pyridine adsorbed on α-quartz SiO2(0001) with 9.7 F per nm², coverage 0.70 per nm², intact by r²SCAN+rVV10 (remark: not checked against measurements) → adsorbate binding energy Eb (more negative = stronger binding) -0.78 eV
CH3OH on Ru(0001) + 1.9 chd/nm² precoverage, 1.59 nm² cell, chd: 1,3-cyclohexadiene by RPBE//rev-vdW-DF2 (remark: the same calculation in rev-vdW-DF2 missed its lab check on clean surfaces) → adsorption energy ΔE_ads (exothermic negative) 0.11 eV
surface-bound Al(CH3)2Cl on aluminum-terminated Ni2Al3(10-11) by RPBE//rev-vdW-DF2 (remark: the same calculation in rev-vdW-DF2 missed its lab check) → adsorption energy ΔE_ads (exothermic negative) -0.93 eV, ΔE_form (ref. Al(s), CH4(g), HCl(g), H2(g)) -0.68 eV
SiH4 adsorbed on Si-terminated MnP-type RhSi(011) (axes b < a < c) precovered with 4.4 CH2CHCH2 per nm², 1.58 nm² cell by r²SCAN+rVV10//rev-vdW-DF2 (remark: the same calculation in rev-vdW-DF2 missed its lab check on clean surfaces) → adsorption energy ΔE_ads (exothermic negative) -0.25 eV
(CH3)3CNH2 adsorbate on Mo(110) precovered with ethylcyclopentadienyl at an areal density of 2.3 nm⁻², 1.75 nm² cell by optB88-vdW//rev-vdW-DF2 (remark: the same calculation in rev-vdW-DF2 missed its lab check on clean surfaces) → adsorption energy ΔE_ads (exothermic negative) -0.92 eV
HCOOH on the bare (111) surface of bixbyite In2O3, coverage 0.56 per nm², intact by r²SCAN+rVV10 (remark: at best metastable, as a reacted form is lower in r2SCAN+rVV10; a bond of the surface opens) → adsorbate binding energy Eb (more negative = stronger binding) -1.15 eV
MoF6 on an a-HfO2 slab with a surface density of 6.7 F per nm², coverage 0.84 per nm², intact by RPBE-D3//r²SCAN+rVV10 (remark: not checked against measurements; one small patch, and a learned potential made the glass; the surface is metastable, as it has a lower form; a bond of the surface opens) → adsorbate binding energy Eb (more negative = stronger binding) -0.69 eV
Mo((CH3)3CN)2(N(CH3)2)2 adsorbed on Si-terminated tetragonal MoSi2(112) precovered with 4.8 H per nm², 1.65 nm² cell by optB88-vdW//rev-vdW-DF2 (remark: the same calculation in rev-vdW-DF2 missed its lab check on clean surfaces) → adsorption energy ΔE_ads (exothermic negative) -2.98 eV, adsorption energy difference from the bare surface (positive if weaker) 0.27 eV
O2 on Cp-precovered Rh(211) (1.7 Cp/nm²), 1.78 nm² cell by r²SCAN+rVV10//rev-vdW-DF2 (remark: the same calculation in rev-vdW-DF2 missed its lab check on clean surfaces; it may split as it lands; the search may have missed a lower arrangement of the layer; the slab's lower magnetic state isn't used) → adsorption energy ΔE_ads (exothermic negative) -2.33 eV
H2/IrSi(011) (b < a < c setting, Si-terminated) with 7.6 Si/nm² preadsorbed, 1.57 nm² cell by RPBE//rev-vdW-DF2 (remark: the same calculation in rev-vdW-DF2 missed its lab check on clean surfaces) → adsorption energy ΔE_ads (exothermic negative) 0.04 eV, adsorption energy difference from the bare surface (positive if weaker) 0.02 eV
Al(CH3CH(CH2)CH3)2I adsorbed on Al/Cu-terminated η2-CuAl(001) (axes b < c < a) by optB88-vdW//rev-vdW-DF2 (remark: the same calculation in rev-vdW-DF2 missed its lab check) → adsorption energy ΔE_ads (exothermic negative) -2.09 eV, ΔE_form (ref. Al(s), CH4(g), HI(g), H2(g)) 1.79 eV
Ir(C2H4)2(acac) adsorbed on Ir(111) precovered with 15.5 Zn per nm², 1.61 nm² cell, acac: acetylacetonate by RPBE//rev-vdW-DF2 (remark: the same calculation in rev-vdW-DF2 missed its lab check on clean surfaces) → adsorption energy ΔE_ads (exothermic negative) 0.45 eV
MeOH adsorbed on AlN(0001), with three F for every four top Al atoms, coverage 1.00 per nm², intact by RPBE-D3//r²SCAN+rVV10 (remark: not checked against measurements; the slab has an unscreened polarization field; a bond of the surface opens) → adsorbate binding energy Eb (more negative = stronger binding) -2.17 eV
Al(CH3CH(CH2)CH3)2(iPr-amd) adsorbed on Al-terminated NiAl(100), iPr-amd: N,N'-diisopropylacetamidinate by rev-vdW-DF2 (remark: this method missed its lab check) → adsorption energy ΔE_ads (exothermic negative) -2.06 eV, ΔE_form (ref. Al(s), CH4(g), NH3(g), H2(g)) 8.44 eV
Co(acac)3 adsorbed on Co/Si-terminated CoSi(100) precovered with 1.3 acac per nm², 1.56 nm² cell, acac: acetylacetonate by optB88-vdW//rev-vdW-DF2 (remark: the same calculation in rev-vdW-DF2 missed its lab check on clean surfaces) → adsorption energy ΔE_ads (exothermic negative) -1.20 eV
(benzene)(1,3-cyclohexadiene)ruthenium adsorbed on bare RuAl(110), coverage 1.00 per nm², intact by r²SCAN+rVV10 (remark: this method missed its lab check; partly dissociated, with a bond stretched by over 18%; at best metastable, as a reacted form is lower in r2SCAN+rVV10) → adsorbate binding energy Eb (more negative = stronger binding) -3.24 eV
PH3 adsorbed on hydroxylated α-Al2O3(1-102), with 4.1 terminal OH and 4.1 bridging OH per nm², coverage 0.82 per nm², intact by HSE06-D3//r²SCAN+rVV10 (remark: not checked against measurements) → adsorbate binding energy Eb (more negative = stronger binding) -1.05 eV
MoOCl4 adsorbed on the Si-terminated Mo3Si(110) surface pre-covered by 14.8 O nm⁻², 1.35 nm² cell by optB88-vdW//rev-vdW-DF2 (remark: the same calculation in rev-vdW-DF2 missed its lab check on clean surfaces; the surface itself rearranges; an adsorbed state may be short-lived; only a state on top of the layer, and a chemisorbed one may have been missed; it may split as it lands; the layer has a lower arrangement that the search missed) → adsorption energy ΔE_ads (exothermic negative) -0.69 eV
SiH3(NMe2) adsorbed on hydroxylated tetragonal SrTiO3(001), SrO-ended, with 3.3 OH that bridge two Sr and 3.3 lattice OH per nm², coverage 0.83 per nm², intact by ωB97M-V//r²SCAN+rVV10 (remark: not checked against measurements; the real surface's reconstruction is left out; the surface is metastable, as it has a lower form; a bond of the surface opens) → adsorbate binding energy Eb (more negative = stronger binding) -1.64 eV
HNMe2 adsorbed on GaN(10-10), with one OH on each top Ga and one H on each top N, coverage 1.01 per nm², intact by ωB97M-V//r²SCAN+rVV10 (remark: not checked against measurements) → adsorbate binding energy Eb (more negative = stronger binding) -0.63 eV
SiHCl3 adsorption on Si0.5Ge0.5(100), each dimer OH-terminated at Si and H-terminated at Ge, in an alternating (zigzag) arrangement along the row, coverage 0.82 per nm², intact by r²SCAN+rVV10 (remark: not checked against measurements; one random arrangement of the alloy; at best metastable, as a reacted form is lower in r2SCAN+rVV10) → adsorbate binding energy Eb (more negative = stronger binding) -0.46 eV
SiH3N(CH3)2 on the Ni/Si-terminated (111) surface of NiSi at an initial CO coverage of 8.6 nm⁻², 1.16 nm² cell by RPBE//rev-vdW-DF2 (remark: the same calculation in rev-vdW-DF2 missed its lab check on clean surfaces; the surface itself rearranges) → adsorption energy ΔE_ads (exothermic negative) 0.37 eV
ScCp3 adsorbed on Sc/Si-terminated ScSi(010) (axes c < a < b) by r²SCAN+rVV10//rev-vdW-DF2 (remark: the same calculation in rev-vdW-DF2 missed its lab check; an adsorbate's ring lies on the surface, and has nearly left its metal) → adsorption energy ΔE_ads (exothermic negative) -1.95 eV
GaMe3 adsorbed on Si(111), with one F on each top Si atom, coverage 0.87 per nm², intact by RPBE-D3//r²SCAN+rVV10 (remark: not checked against measurements; an idealized termination) → adsorbate binding energy Eb (more negative = stronger binding) -0.28 eV
WF6(ads) on freestanding ML-MoSe2, coverage 0.66 per nm², intact by rev-vdW-DF2//r²SCAN+rVV10 (remark: not checked against measurements) → adsorbate binding energy Eb (more negative = stronger binding) -0.23 eV
atomic I on Si-terminated TaSi2(10-12) with 7.9 Si per nm² preadsorbed, 1.53 nm² cell by optB88-vdW//rev-vdW-DF2 (remark: the same calculation in rev-vdW-DF2 missed its lab check on clean surfaces; the surface itself rearranges) → adsorption energy ΔE_ads (exothermic negative) -2.53 eV, adsorption energy difference from the bare surface (positive if weaker) 0.22 eV
PH3 on the bare 4H-SiC(11-20) surface, coverage 0.93 per nm², intact by ωB97M-V//r²SCAN+rVV10 (remark: the same calculation in r2SCAN+rVV10 missed its lab check; at best metastable, as a reacted form is lower in r2SCAN+rVV10) → adsorbate binding energy Eb (more negative = stronger binding) -1.35 eV
N2O adsorbed on bare In0.5Ga0.5As(110), coverage 0.69 per nm², intact by r²SCAN+rVV10 (remark: this method missed its lab check; the alloy is an ordered stand-in) → adsorbate binding energy Eb (more negative = stronger binding) -0.35 eV
Co(tmeda)Cl2 adsorbed on Si-terminated CoSi2(111) precovered with 5.4 CH3 per nm², 1.49 nm² cell, tmeda: tetramethylethylenediamine by r²SCAN+rVV10//rev-vdW-DF2 (remark: the same calculation in rev-vdW-DF2 missed its lab check on clean surfaces; the surface itself rearranges) → adsorption energy ΔE_ads (exothermic negative) -1.75 eV
Pt(CH2CHCH2)2 adsorbed on Si-terminated PtSi(011) (axes b < a < c) precovered with 3.8 N(CH3)2 per nm², 1.58 nm² cell by RPBE//rev-vdW-DF2 (remark: the same calculation in rev-vdW-DF2 missed its lab check on clean surfaces) → adsorption energy ΔE_ads (exothermic negative) 1.21 eV
CO on clean Ni(100), coverage 1.04 per nm², intact by r²SCAN+rVV10 (remark: this method missed its lab check) → adsorbate binding energy Eb (more negative = stronger binding) -2.15 eV
Al(CH3)3 on the Al/Co-terminated (110) surface of CoAl at an initial CH3 coverage of 6.6 nm⁻², 0.91 nm² cell by rev-vdW-DF2 (remark: this method missed its lab check on clean surfaces) → adsorption energy ΔE_ads (exothermic negative) -0.53 eV